Relaxed structures from a DFT study of interstitial O near the interface of SiO2 on Si(110)

They can include metastable forms and reference structures, such as a clean host or a free molecule. Learned potentials proposed many of the starting structures, and made any amorphous part.

A periodic cell (H6O74Si152, charge -1, net moment 1 μB), relaxed in r2SCAN:
232
Lattice="10.8886 0 0 0 11.5491 0 -0.1241 0.8352 31.0585" pbc="T T T"
Si 1.571 4.091 0.537
Si 8.026 6.14 0.536
Si 1.54 0.361 0.601
Si 8.008 2.217 0.587
Si 3.004 2.21 0.723
Si 2.9 6.067 0.654
Si 1.466 7.926 0.694
Si 2.756 9.898 0.681
Si 6.725 0.247 0.798
Si 6.735 4.188 0.791
Si 6.723 8.07 0.842
Si 8.139 9.937 0.784
Si 9.553 2.235 2.423
Si 0.087 4.141 2.439
Si 9.558 6.07 2.402
Si 0.069 0.329 2.493
Si 0.046 7.976 2.576
Si 9.598 9.935 2.61
Si 5.417 0.268 2.726
Si 5.466 4.15 2.739
Si 4.1 6.061 2.683
Si 4.038 9.915 2.664
Si 4.12 2.231 2.76
Si 5.421 8.008 2.763
Si 8.226 2.215 4.431
Si 8.234 6.061 4.422
Si 1.342 0.307 4.499
Si 1.331 4.148 4.474
Si 1.346 7.985 4.543
Si 8.225 9.916 4.539
Si 6.858 0.291 4.559
Si 2.695 2.226 4.59
Si 6.873 4.147 4.576
Si 2.703 6.058 4.555
Si 6.865 7.99 4.586
Si 2.689 9.917 4.563
Si 0.004 0.288 6.443
Si 9.53 2.213 6.406
Si -0.003 4.137 6.418
Si 9.529 6.067 6.406
Si 5.463 0.289 6.463
Si 4.093 2.22 6.479
Si 5.471 4.136 6.471
Si 4.094 6.059 6.46
Si 0.005 7.981 6.472
Si 5.464 7.982 6.483
Si 4.09 9.914 6.462
Si 9.539 9.913 6.481
Si 8.165 2.205 8.341
Si 8.163 6.059 8.341
Si 1.367 0.284 8.372
Si 6.798 0.284 8.394
Si 2.73 2.209 8.393
Si 1.361 4.135 8.352
Si 6.803 4.135 8.399
Si 2.734 6.054 8.384
Si 1.369 7.982 8.394
Si 6.796 7.984 8.419
Si 2.735 9.904 8.397
Si 8.162 9.904 8.394
Si 4.071 2.204 10.323
Si 9.52 2.202 10.27
Si -0.008 4.13 10.274
Si 5.438 4.127 10.319
Si 4.075 6.055 10.32
Si 9.517 6.06 10.27
Si 0.002 7.976 10.319
Si 4.073 9.902 10.34
Si 9.523 9.899 10.314
Si -0.004 11.821 10.296
Si 5.436 11.824 10.317
Si 5.44 7.977 10.35
Si 2.688 2.193 12.229
Si 8.153 2.192 12.194
Si 1.339 4.133 12.207
Si 6.795 4.127 12.236
Si 2.709 6.052 12.238
Si 8.157 6.054 12.198
Si 8.167 9.892 12.243
Si 1.337 11.811 12.236
Si 6.795 11.811 12.233
Si 1.342 7.977 12.266
Si 6.79 7.983 12.287
Si 2.711 9.895 12.272
Si 4.067 2.176 14.127
Si 9.527 2.186 14.098
Si -0.022 4.119 14.127
Si 5.409 4.106 14.145
Si 9.503 6.06 14.122
Si 5.417 11.811 14.144
Si 4.077 6.066 14.157
Si -0.013 7.973 14.205
Si 5.419 7.986 14.227
Si 4.034 9.895 14.234
Si 9.492 9.882 14.191
Si -0.02 11.801 14.165
Si 8.202 2.182 16.018
Si 1.453 4.101 15.962
Si 6.78 4.082 16.043
Si 8.059 6.045 15.974
Si 2.757 2.148 16.064
Si 2.708 6.063 16.06
Si 8.064 9.885 16.077
Si 1.316 11.829 16.108
Si 6.775 11.841 16.053
Si 1.288 7.966 16.187
Si 6.68 7.971 16.228
Si 2.683 9.887 16.203
Si 0.143 4.174 17.849
Si 9.476 5.925 17.799
Si 9.609 2.311 17.928
Si 4.104 2.159 18.003
Si 5.431 4.088 17.986
Si 4.007 5.956 18.016
Si 10.656 7.941 18.032
Si 9.39 9.944 17.996
Si -0.07 11.8 18.038
Si 5.474 11.794 18.015
Si 5.281 7.903 18.245
Si 4.014 9.961 18.204
O 8.559 2.75 19.113
O 8.54 5.49 19.082
H 3.197 2.179 19.188
O 0.946 4.311 19.286
O 6.495 11.77 19.296
O 6.332 4.098 19.359
O 3.091 5.816 19.367
O 8.521 10.084 19.387
O 0.86 11.585 19.368
O 6.093 7.622 19.644
O 3.132 10.304 19.553
Si 7.912 4.124 19.708
Si 1.856 5.258 20.25
Si 0.263 7.895 20.332
Si 7.404 10.853 20.288
Si 1.756 10.653 20.36
O 1.064 9.243 20.717
O 1.026 6.534 20.782
H 9.828 7.931 20.968
O 6.513 9.744 21.024
O 8.211 4.119 21.246
Si 6.113 8.168 21.198
O 8.07 11.858 21.354
O 2.351 4.384 21.492
O 1.911 11.474 21.711
O 4.59 8.178 21.79
O 7.03 7.299 22.162
O 4.816 3.977 22.34
O 3.028 2.034 22.553
O 6.527 2.067 22.633
Si 3.247 3.636 22.598
Si 8.623 4.659 22.711
O 9.107 6.179 22.703
Si 7.593 0.875 22.809
Si 1.939 0.913 22.998
O 9.863 3.736 23.173
O 0.547 1.674 23.3
Si 5.996 3.423 23.326
Si 8.234 7.396 23.442
Si 4.33 8.348 23.389
O 8.207 9.067 23.352
O 7.26 4.383 23.556
O 6.794 11.288 23.591
O 8.876 1.337 23.653
O 3.022 9.226 23.677
Si 10.113 2.337 23.931
O 4.081 6.876 24.04
O 2.865 4.087 24.113
O 5.614 9.063 24.066
Si 7.045 9.809 24.175
O 2.325 11.622 24.309
O 9.707 7.588 24.648
H 10.404 8.307 24.722
O 5.268 3.195 24.772
O 7.592 6.829 24.836
O 0.623 9.545 24.795
Si 2.119 10.05 24.773
Si 3.883 3.807 25.358
O 10.19 2.637 25.527
Si 3.668 6.698 25.596
O 7.486 10.012 25.724
O 2.067 6.916 25.789
O 9.041 5.004 25.87
Si 8.941 6.686 25.925
O 4.104 5.221 26.111
O 2.849 9.956 26.249
H 6.683 0.8 26.429
O 3.224 2.727 26.355
O 4.441 7.845 26.43
Si 9.559 3.683 26.601
O 10.411 6.799 26.808
Si 6.732 10.938 26.812
O 5.252 10.374 27.02
Si 1.055 6.99 27.054
Si 4.066 9.295 27.051
O 8.051 7.173 27.277
O 8.316 2.969 27.402
O 1.421 1.253 27.634
Si 2.695 2.23 27.776
O 10.662 3.94 27.783
O 1.275 8.368 27.877
O 1.595 5.86 28.096
O 7.503 10.81 28.243
O 9.877 12.031 28.364
O 9.774 9.421 28.465
O 3.872 1.462 28.597
O 3.884 8.953 28.645
O 2.212 3.46 28.71
Si 7.576 3.471 28.734
Si 0.977 4.51 28.675
O 7.447 5.061 28.734
Si 7.474 6.671 28.657
O 6.068 2.879 28.843
Si 8.969 10.769 28.849
Si 0.539 12.135 28.801
O 5.948 7.197 28.888
Si 0.423 9.197 28.921
O 1.121 10.654 29.097
Si 4.935 2.068 29.644
Si 4.794 8.048 29.614
O 8.346 7.11 30.007
O 8.413 3.01 30.077
O 0.63 1.384 30.222
O 0.532 4.765 30.232
O 0.416 8.539 30.412
O 5.653 0.897 30.509
O 3.823 7.039 30.454
O 8.905 10.836 30.473
H 3.588 10.744 30.612
O 4.135 3.009 30.707
H 5.621 5.045 30.748
O 5.529 9.051 30.664

A periodic cell (H6O74Si152), relaxed in r2SCAN:
232
Lattice="10.8886 0 0 0 11.5491 0 -0.1241 0.8352 31.0585" pbc="T T T"
Si 1.509 4.072 0.525
Si 1.497 0.292 0.598
Si 7.917 2.131 0.627
Si 7.947 6.055 0.632
Si 2.848 6.025 0.676
Si 1.425 7.879 0.661
Si 2.719 9.845 0.699
Si 6.619 0.18 0.831
Si 2.898 2.178 0.758
Si 6.662 4.106 0.844
Si 6.68 8.012 0.844
Si 8.067 9.902 0.796
Si 9.495 2.177 2.429
Si 0.021 4.093 2.427
Si 9.511 6.018 2.44
Si 0.007 0.276 2.48
Si 10.874 7.938 2.542
Si 9.534 9.887 2.614
Si 4.062 6.021 2.69
Si 3.986 9.862 2.687
Si 5.339 0.227 2.761
Si 4.043 2.185 2.781
Si 5.39 4.098 2.777
Si 5.377 7.973 2.764
Si 8.178 2.176 4.445
Si 8.182 6.023 4.449
Si 1.287 0.262 4.496
Si 1.281 4.107 4.466
Si 1.291 7.945 4.522
Si 8.174 9.881 4.55
Si 6.811 0.252 4.573
Si 2.629 2.186 4.611
Si 6.829 4.102 4.59
Si 2.648 6.025 4.55
Si 6.822 7.951 4.589
Si 2.629 9.877 4.573
Si 10.85 0.258 6.446
Si 9.494 2.179 6.412
Si 10.844 4.109 6.419
Si 9.491 6.033 6.42
Si 5.418 0.26 6.475
Si 4.051 2.187 6.486
Si 5.427 4.106 6.483
Si 4.052 6.026 6.452
Si 5.42 7.953 6.483
Si 10.85 7.951 6.464
Si 4.05 9.881 6.463
Si 9.501 9.88 6.483
Si 8.131 2.184 8.348
Si 1.332 4.11 8.349
Si 1.34 0.259 8.369
Si 6.769 0.26 8.399
Si 2.696 2.187 8.402
Si 6.772 4.109 8.405
Si 2.701 6.032 8.379
Si 8.128 6.037 8.354
Si 1.341 7.956 8.382
Si 6.765 7.959 8.414
Si 2.702 9.882 8.399
Si 8.128 9.883 8.395
Si 4.051 2.188 10.325
Si 9.501 2.184 10.269
Si -0.032 4.116 10.275
Si 5.414 4.112 10.327
Si 4.056 6.038 10.308
Si 9.498 6.042 10.274
Si -0.02 7.961 10.312
Si 5.416 7.963 10.346
Si 4.053 9.885 10.336
Si 9.505 9.883 10.304
Si -0.025 11.809 10.296
Si 5.412 11.81 10.322
Si 2.678 2.189 12.234
Si 8.14 2.185 12.196
Si 1.327 4.123 12.206
Si 6.785 4.116 12.239
Si 2.696 6.044 12.224
Si 8.144 6.045 12.205
Si 8.156 9.887 12.231
Si 1.328 11.807 12.233
Si 6.786 11.802 12.231
Si 1.333 7.967 12.254
Si 6.783 7.974 12.273
Si 2.696 9.89 12.268
Si 4.067 2.177 14.129
Si 9.518 2.187 14.099
Si -0.027 4.117 14.132
Si 4.083 6.061 14.128
Si 9.499 6.052 14.125
Si 5.419 11.816 14.149
Si 5.412 4.106 14.156
Si -0.022 7.968 14.192
Si 5.418 7.987 14.21
Si 4.038 9.897 14.221
Si 9.499 9.885 14.166
Si -0.024 11.81 14.164
Si 8.21 2.199 16.033
Si 1.456 4.101 15.968
Si 8.078 6.046 15.997
Si 2.717 6.06 16.023
Si 8.082 9.905 16.049
Si 2.77 2.16 16.073
Si 6.78 4.093 16.069
Si 1.321 11.844 16.109
Si 6.784 11.852 16.062
Si 1.301 7.961 16.159
Si 6.713 7.985 16.193
Si 2.669 9.893 16.173
Si 9.505 5.937 17.823
Si 9.634 2.331 17.936
Si 0.181 4.193 17.879
Si 4.117 2.179 18.021
Si 5.45 4.111 18.029
Si 4.029 5.993 17.961
Si 10.684 7.963 18.012
Si 9.419 9.958 17.952
Si -0.05 11.821 18.047
Si 5.455 11.794 18.005
Si 5.291 7.94 18.156
Si 3.989 9.97 18.157
O 8.578 2.76 19.135
O 8.587 5.516 19.139
H 3.209 2.179 19.207
O 1.012 4.34 19.316
O 3.067 5.998 19.296
O 8.521 10.068 19.338
O 6.422 11.698 19.338
O 6.365 4.138 19.412
O 0.861 11.616 19.406
O 3.124 10.273 19.543
O 6.083 7.667 19.598
Si 7.953 4.139 19.721
Si 1.906 5.362 20.213
Si 0.27 7.939 20.302
Si 7.433 10.834 20.25
Si 1.77 10.667 20.358
O 1.016 6.577 20.798
O 1.046 9.285 20.775
H 9.83 7.963 20.944
Si 6.099 8.183 21.125
O 6.67 9.697 21.114
O 8.308 4.114 21.274
O 8.114 11.872 21.284
O 2.558 4.585 21.456
O 1.986 11.475 21.731
O 4.613 8.239 21.786
O 6.965 7.2 22.102
O 3.124 2.147 22.264
O 5.006 3.991 22.362
Si 3.405 3.722 22.497
Si 8.763 4.582 22.732
Si 7.752 0.821 22.779
O 6.65 1.995 22.788
O 9.19 6.152 22.804
Si 2.157 1.024 22.902
O 10.017 3.715 23.238
Si 8.085 7.237 23.288
O 0.791 1.713 23.441
Si 6.122 3.394 23.39
Si 4.427 8.352 23.393
O 9.107 1.26 23.513
O 8.429 8.831 23.479
O 7.413 4.344 23.617
O 7.082 11.156 23.576
O 3.184 9.3 23.774
Si 10.268 2.282 23.958
O 2.971 4.029 24.037
O 4.105 6.873 23.985
O 5.808 8.943 24.026
Si 7.231 9.7 24.207
O 2.873 11.86 24.184
H 10.399 9.153 24.412
O 0.845 10.483 24.554
Si 2.48 10.387 24.742
O 5.367 3.237 24.826
O 7.788 6.805 24.838
O 0.202 9.289 25.079
Si 3.922 3.779 25.337
Si 3.594 6.678 25.518
O 10.136 2.504 25.566
O 1.992 6.882 25.616
O 7.588 9.896 25.769
O 10.249 7.049 25.923
O 8.998 4.811 26.121
O 4.043 5.222 26.071
Si 8.765 6.409 26.079
O 3.269 2.677 26.305
O 4.329 7.847 26.349
O 2.86 10.059 26.282
H 6.686 12.236 26.287
Si 9.451 3.387 26.74
Si 0.789 6.998 26.685
Si 6.769 10.867 26.795
O 5.299 10.261 26.968
Si 4.051 9.271 27.063
O 8.127 2.73 27.418
O 8.089 6.996 27.42
O 1.371 1.276 27.554
Si 2.644 2.254 27.722
O 0.879 5.721 27.657
O 1.018 8.248 27.673
O 10.464 3.555 27.995
O 7.474 10.84 28.247
O 9.865 11.987 28.336
O 2.165 3.592 28.504
O 9.683 9.384 28.493
O 3.727 1.445 28.619
Si 0.785 4.435 28.598
O 3.835 8.879 28.621
O 7.357 4.904 28.703
Si 0.545 12.082 28.727
O 5.921 2.789 28.85
Si 7.443 3.306 28.771
Si 7.381 6.505 28.778
Si 0.361 9.137 28.83
O 5.871 7.095 28.855
O 1.118 10.573 28.889
Si 8.937 10.768 28.883
Si 4.735 7.966 29.621
Si 4.792 2.015 29.693
O 8.295 2.877 30.095
O 0.544 4.84 30.148
O 8.264 6.946 30.078
O 0.678 1.291 30.156
O 0.476 8.48 30.303
O 3.735 6.974 30.423
O 8.862 10.854 30.491
O 5.508 0.851 30.554
O 5.504 8.964 30.632
H 3.535 10.676 30.615
O 3.999 3.004 30.699
H 5.577 5.005 30.772

A periodic cell (H6O74Si152, charge +1, net moment 1 μB), relaxed in r2SCAN:
232
Lattice="10.8886 0 0 0 11.5491 0 -0.1241 0.8352 31.0585" pbc="T T T"
Si 1.508 4.071 0.513
Si 1.496 0.291 0.585
Si 7.918 2.128 0.617
Si 7.947 6.053 0.624
Si 2.901 2.176 0.748
Si 2.851 6.021 0.668
Si 1.424 7.879 0.652
Si 2.721 9.842 0.689
Si 6.617 0.18 0.824
Si 6.661 4.106 0.836
Si 6.678 8.014 0.837
Si 8.07 9.901 0.786
Si 9.494 2.177 2.421
Si 0.023 4.089 2.418
Si 9.51 6.019 2.434
Si 0.01 0.272 2.472
Si 10.877 7.934 2.537
Si 9.533 9.888 2.607
Si 4.061 6.023 2.684
Si 3.983 9.863 2.68
Si 5.34 0.223 2.756
Si 4.041 2.186 2.775
Si 5.393 4.093 2.771
Si 5.38 7.97 2.761
Si 8.18 2.171 4.436
Si 8.185 6.019 4.443
Si 1.285 0.263 4.488
Si 1.279 4.109 4.457
Si 2.651 6.02 4.545
Si 1.289 7.946 4.517
Si 8.177 9.877 4.544
Si 6.808 0.253 4.568
Si 2.632 2.181 4.607
Si 6.827 4.104 4.588
Si 6.82 7.953 4.588
Si 2.632 9.872 4.57
Si 10.853 0.252 6.441
Si 9.492 2.182 6.406
Si 10.848 4.104 6.413
Si 9.489 6.035 6.417
Si 5.421 0.255 6.473
Si 4.049 2.188 6.484
Si 5.43 4.101 6.482
Si 4.05 6.028 6.451
Si 5.422 7.948 6.483
Si 10.852 7.946 6.462
Si 4.047 9.883 6.463
Si 9.499 9.882 6.48
Si 8.136 2.178 8.345
Si 1.328 4.112 8.347
Si 1.335 0.263 8.369
Si 6.767 0.262 8.398
Si 2.698 2.183 8.402
Si 6.771 4.111 8.405
Si 2.702 6.027 8.379
Si 8.132 6.031 8.352
Si 1.337 7.959 8.384
Si 6.764 7.961 8.415
Si 2.703 9.878 8.399
Si 8.132 9.877 8.395
Si 4.049 2.19 10.327
Si 9.498 2.187 10.271
Si -0.029 4.111 10.277
Si 5.417 4.107 10.329
Si 4.053 6.04 10.31
Si 9.495 6.044 10.277
Si -0.019 7.957 10.316
Si 5.418 7.959 10.349
Si 4.05 9.888 10.339
Si 9.502 9.886 10.309
Si -0.023 11.804 10.3
Si 5.415 11.806 10.325
Si 2.68 2.185 12.239
Si 8.14 2.182 12.199
Si 1.326 4.124 12.209
Si 6.782 4.118 12.244
Si 2.697 6.04 12.228
Si 8.143 6.042 12.207
Si 8.156 9.884 12.237
Si 1.325 11.809 12.239
Si 6.782 11.806 12.237
Si 1.33 7.969 12.26
Si 6.78 7.977 12.279
Si 2.698 9.886 12.274
Si 4.065 2.179 14.137
Si 9.515 2.189 14.104
Si -0.026 4.114 14.135
Si 4.081 6.063 14.134
Si 9.496 6.053 14.129
Si 5.412 4.104 14.163
Si -0.022 7.966 14.198
Si 5.419 7.984 14.217
Si 4.035 9.898 14.229
Si 9.497 9.887 14.173
Si -0.023 11.808 14.171
Si 5.418 11.813 14.157
Si 8.21 2.198 16.038
Si 1.453 4.103 15.972
Si 8.077 6.044 15.999
Si 2.716 6.059 16.027
Si 2.768 2.159 16.082
Si 6.777 4.093 16.077
Si 8.081 9.902 16.055
Si 1.319 11.845 16.115
Si 6.783 11.853 16.068
Si 1.298 7.962 16.167
Si 6.712 7.986 16.2
Si 2.667 9.892 16.18
Si 9.502 5.938 17.828
Si 9.631 2.331 17.944
Si 0.18 4.192 17.887
Si 4.114 2.178 18.03
Si 5.446 4.111 18.041
Si 4.026 5.995 17.968
Si 10.683 7.961 18.02
Si 9.417 9.958 17.96
Si 5.455 11.793 18.013
Si -0.052 11.82 18.056
Si 5.29 7.939 18.165
Si 3.988 9.97 18.165
O 8.568 2.761 19.131
O 8.579 5.516 19.136
H 3.202 2.173 19.212
O 1.013 4.341 19.318
O 3.057 6.005 19.294
O 8.517 10.066 19.34
O 6.426 11.701 19.337
O 6.361 4.14 19.419
O 0.864 11.615 19.408
O 3.122 10.271 19.545
O 6.083 7.668 19.601
Si 7.95 4.141 19.729
Si 1.905 5.363 20.22
Si 0.267 7.939 20.315
Si 7.433 10.835 20.257
Si 1.77 10.668 20.367
O 1.01 6.574 20.804
O 1.045 9.285 20.777
H 9.823 7.965 20.945
Si 6.096 8.184 21.131
O 6.664 9.699 21.114
O 8.318 4.116 21.275
O 8.117 11.873 21.284
O 2.565 4.585 21.455
O 1.99 11.477 21.734
O 4.609 8.24 21.785
O 6.964 7.2 22.102
O 3.131 2.147 22.262
O 5.012 3.994 22.362
Si 3.411 3.721 22.499
Si 8.769 4.586 22.736
Si 7.757 0.825 22.781
O 6.656 1.999 22.785
O 9.192 6.157 22.803
Si 2.164 1.028 22.905
O 10.024 3.721 23.239
Si 8.084 7.24 23.289
O 0.798 1.718 23.439
Si 6.127 3.396 23.391
Si 4.424 8.354 23.394
O 9.114 1.264 23.509
O 8.426 8.834 23.479
O 7.418 4.346 23.617
O 7.086 11.16 23.577
O 3.178 9.299 23.776
Si 10.274 2.285 23.956
O 2.976 4.029 24.037
O 4.108 6.875 23.985
O 5.805 8.95 24.022
Si 7.229 9.703 24.208
O 2.877 11.86 24.185
H 10.404 9.153 24.429
O 0.843 10.491 24.56
Si 2.477 10.389 24.744
O 5.373 3.24 24.827
O 7.787 6.805 24.838
O 0.197 9.305 25.102
Si 3.927 3.782 25.336
Si 3.598 6.679 25.517
O 10.142 2.504 25.565
O 1.995 6.884 25.613
O 7.581 9.896 25.771
O 10.251 7.05 25.92
O 9 4.812 26.121
O 4.045 5.224 26.073
Si 8.767 6.409 26.075
O 3.274 2.679 26.306
O 2.856 10.059 26.284
H 6.681 12.239 26.289
O 4.331 7.848 26.351
Si 9.454 3.387 26.734
Si 0.791 6.997 26.68
Si 6.763 10.87 26.794
O 5.294 10.264 26.977
Si 4.048 9.272 27.061
O 8.129 2.73 27.413
O 8.094 6.995 27.419
O 1.374 1.272 27.55
Si 2.645 2.252 27.718
O 0.882 5.717 27.652
O 1.018 8.243 27.675
O 10.463 3.551 27.994
O 7.471 10.842 28.249
O 9.866 11.986 28.329
O 2.164 3.586 28.509
O 9.68 9.381 28.495
O 3.725 1.443 28.62
Si 0.786 4.432 28.589
O 3.83 8.878 28.621
O 7.359 4.904 28.713
Si 0.545 12.078 28.718
Si 7.447 3.305 28.763
Si 7.383 6.505 28.772
Si 0.359 9.134 28.825
O 5.926 2.785 28.851
O 5.874 7.095 28.856
O 1.116 10.57 28.894
Si 8.935 10.768 28.874
Si 4.734 7.964 29.613
Si 4.794 2.012 29.685
O 8.298 2.875 30.091
O 0.542 4.839 30.143
O 8.265 6.95 30.076
O 0.675 1.288 30.151
O 0.473 8.475 30.301
O 3.738 6.969 30.421
O 8.864 10.861 30.487
O 5.505 0.846 30.553
O 5.497 8.96 30.633
H 3.542 10.678 30.609
O 4.008 3.002 30.7
H 5.571 5 30.769

A periodic cell (H6O74Si152, charge -2), relaxed in r2SCAN:
232
Lattice="10.8886 0 0 0 11.5491 0 -0.1241 0.8352 31.0585" pbc="T T T"
Si 1.446 7.85 0.535
Si 1.588 0.257 0.582
Si 7.986 2.132 0.571
Si 7.968 6.071 0.622
Si 3.017 2.142 0.75
Si 1.577 4 0.656
Si 2.841 5.988 0.73
Si 2.771 9.799 0.679
Si 6.68 0.187 0.78
Si 6.716 4.098 0.81
Si 8.091 9.879 0.769
Si 6.677 8.003 0.859
Si 9.528 2.162 2.422
Si 9.55 6.011 2.425
Si 0.055 0.267 2.457
Si 0.053 4.072 2.498
Si 0.022 7.935 2.467
Si 9.563 9.879 2.594
Si 5.405 0.194 2.734
Si 4.088 6.003 2.721
Si 4.02 9.844 2.68
Si 4.12 2.15 2.787
Si 5.442 4.085 2.754
Si 5.397 7.956 2.791
Si 8.208 2.159 4.434
Si 8.219 6.014 4.436
Si 1.311 0.254 4.485
Si 1.312 4.093 4.509
Si 1.312 7.938 4.475
Si 8.217 9.868 4.543
Si 6.847 0.229 4.564
Si 2.669 2.171 4.597
Si 6.863 4.092 4.579
Si 2.67 6.016 4.569
Si 6.859 7.941 4.596
Si 2.653 9.87 4.559
Si -0.015 0.253 6.44
Si 9.51 2.169 6.411
Si -0.024 4.097 6.441
Si 9.516 6.027 6.412
Si -0.01 7.944 6.435
Si 5.442 0.248 6.46
Si 4.075 2.177 6.479
Si 5.451 4.1 6.469
Si 4.074 6.023 6.462
Si 5.444 7.949 6.483
Si 4.067 9.873 6.454
Si 9.529 9.871 6.481
Si 8.143 2.179 8.343
Si 8.143 6.036 8.341
Si 1.353 0.256 8.367
Si 6.781 0.253 8.39
Si 2.715 2.183 8.396
Si 1.347 4.105 8.363
Si 6.784 4.107 8.397
Si 2.717 6.029 8.385
Si 1.355 7.952 8.367
Si 6.779 7.957 8.417
Si 2.717 9.879 8.39
Si 8.146 9.879 8.389
Si 4.059 2.187 10.323
Si 9.503 2.184 10.27
Si -0.026 4.116 10.278
Si 5.422 4.114 10.32
Si 4.061 6.039 10.316
Si 9.502 6.043 10.264
Si -0.012 7.962 10.298
Si 5.423 7.965 10.347
Si 4.057 9.885 10.333
Si 9.511 9.883 10.305
Si -0.019 11.81 10.291
Si 5.42 11.809 10.313
Si 2.676 2.192 12.229
Si 8.138 2.189 12.196
Si 1.324 4.127 12.207
Si 6.782 4.121 12.236
Si 2.695 6.049 12.23
Si 8.142 6.052 12.191
Si 1.329 7.972 12.248
Si 8.156 9.891 12.233
Si 1.322 11.81 12.234
Si 6.783 11.805 12.226
Si 6.778 7.98 12.279
Si 2.694 9.895 12.264
Si 4.055 2.182 14.127
Si 9.506 2.193 14.105
Si -0.039 4.124 14.124
Si 5.4 4.114 14.15
Si 4.07 6.071 14.14
Si 9.491 6.065 14.109
Si 5.408 11.822 14.139
Si -0.026 7.981 14.187
Si 5.406 7.998 14.217
Si 4.022 9.907 14.222
Si 9.485 9.892 14.176
Si -0.035 11.818 14.165
Si 8.189 2.204 16.037
Si 1.439 4.112 15.956
Si 2.695 6.073 16.032
Si 8.054 6.064 15.964
Si 2.752 2.169 16.07
Si 6.768 4.104 16.056
Si 8.062 9.909 16.062
Si 1.294 11.858 16.117
Si 6.764 11.858 16.052
Si 1.286 7.982 16.162
Si 6.681 7.996 16.209
Si 2.656 9.917 16.181
Si 0.143 4.202 17.848
Si 9.482 5.96 17.779
Si 4.104 2.198 18.012
Si 9.597 2.349 17.952
Si 5.434 4.131 18.013
Si 3.995 5.994 17.977
Si 10.665 7.972 18.012
Si 9.386 9.966 17.979
Si 5.455 11.822 18.007
Si 10.803 11.833 18.061
Si 5.235 7.958 18.18
Si 3.972 10.007 18.174
O 8.528 5.562 19.063
H 3.198 2.203 19.2
O 8.57 2.816 19.155
O 0.963 4.34 19.279
O 3.056 5.931 19.321
O 6.466 11.777 19.3
O 6.341 4.157 19.39
O 8.489 10.075 19.36
O 0.835 11.616 19.403
O 3.108 10.329 19.548
O 5.981 7.697 19.63
Si 7.926 4.202 19.722
Si 1.867 5.312 20.224
Si 0.255 7.919 20.31
Si 7.41 10.878 20.269
Si 1.742 10.676 20.377
O 1.051 9.262 20.73
O 0.998 6.552 20.784
H 9.813 7.954 20.936
O 6.541 9.777 21.059
Si 5.992 8.254 21.157
O 8.279 4.272 21.253
O 8.112 11.884 21.307
O 2.448 4.461 21.44
O 4.517 8.316 21.824
O 1.907 11.466 21.75
O 6.887 7.283 22.09
O 4.908 3.987 22.301
O 3.095 2.067 22.373
Si 3.328 3.663 22.523
O 6.65 2.098 22.661
Si 7.718 0.899 22.791
Si 8.677 4.706 22.754
O 9.1 6.277 22.831
Si 2.021 1 22.962
O 9.91 3.8 23.203
O 0.663 1.782 23.324
Si 6.056 3.442 23.331
Si 8 7.382 23.297
O 8.299 8.986 23.391
Si 4.34 8.406 23.452
O 9.035 1.351 23.561
O 7.281 4.469 23.552
O 6.957 11.276 23.569
O 3.085 9.325 23.829
Si 10.204 2.399 23.985
O 2.919 4.043 24.039
O 4.056 6.912 24.005
O 5.71 9.06 24.044
Si 7.141 9.817 24.206
O 2.532 11.786 24.287
O 5.302 3.192 24.746
O 7.643 7.018 24.829
O 0.733 9.991 24.936
Si 2.313 10.289 24.892
Si 3.895 3.783 25.324
Si 3.514 6.638 25.533
H 0.445 9.286 25.538
O 10.184 2.641 25.555
O 1.928 6.705 25.623
O 7.534 10.016 25.754
O 4.106 5.211 26.04
O 10.106 7.188 25.991
O 8.652 4.96 26.088
Si 8.623 6.559 26.068
O 0.226 4.906 26.203
O 3.255 2.704 26.314
O 4.236 7.802 26.388
O 2.975 10.137 26.365
H 6.426 12.205 26.464
Si 9.801 3.86 26.642
Si 0.629 6.507 26.648
Si 6.715 10.839 26.901
Si 4.019 9.194 27.159
O 5.377 10.031 27.223
O 8.371 2.922 27.337
O 7.917 7.135 27.419
O 0.962 8.21 27.371
O 1.419 1.305 27.587
Si 2.651 2.331 27.754
O 10.426 3.709 28.209
O 0.99 6.018 28.233
O 7.539 10.849 28.288
O 9.921 11.954 28.375
O 9.729 9.34 28.461
O 3.804 1.55 28.606
O 2.184 3.642 28.574
Si 0.442 9.029 28.615
Si 7.656 3.348 28.675
O 3.736 8.768 28.709
Si 0.61 12.02 28.699
O 6.098 2.812 28.822
Si 0.804 4.517 28.76
O 7.473 4.953 28.848
Si 7.371 6.541 28.793
O 1.175 10.504 28.758
O 5.824 7.022 28.937
Si 9.012 10.715 28.881
Si 4.923 2.091 29.632
Si 4.699 7.898 29.677
O 8.398 2.859 30.086
O 8.251 7.074 30.084
O 0.765 1.182 30.162
O 0.603 8.428 30.151
O 0.545 4.666 30.38
O 5.569 0.881 30.514
O 3.77 6.879 30.528
O 8.93 10.757 30.507
H 3.614 10.687 30.62
O 4.127 3.036 30.707
O 5.47 8.923 30.678
H 5.596 5.01 30.78
